First-principles data

## beta-Co$_2$P$_2$O$_7$
HSE06 results
density: 4.045 g/cm³
mean distance to the nearest neighbour: 1.625 Å
lattice constant a: 6.534 Å
lattice constant b: 8.397 Å
lattice constant c: 4.488 Å
β of the conventional cell: 103.3 °

## PdPtSr$_4$ (P-1)
GGA-PBEsol results
calculated band gap: 0.00 eV

## Al$_2$GaAs$_2$Sb (I-4m2)
GGA-PBEsol results
calculated smallest direct gap: 0.893 eV

## SnB$_2$ZrS$_3$O$_3$ (P1), on the lattice of PbB2ZrS3O3
HSE06 results
calculated band gap: 2.85 eV

## BaTiMnP2O (Pmmm), on the lattice of BaTiMnAs2O
HSE06 results
remark: doubtful
lowest optical phonon at the zone centre (negative if imaginary): -36.72 cm⁻¹

## GaCuMg$_4$ (I422)
LDA results
formation energy: -0.11 eV/atom

## Co$_2$Ru$_2$YLaB$_4$ (C222), -0.75% uniaxial strain along [100]
r²SCAN results
volume: 13.9 Å³/atom

## Pb$_3$PtBa (I4mm)
r²SCAN results
remark: without LO-TO splitting
highest zone-center phonon: 133 cm-1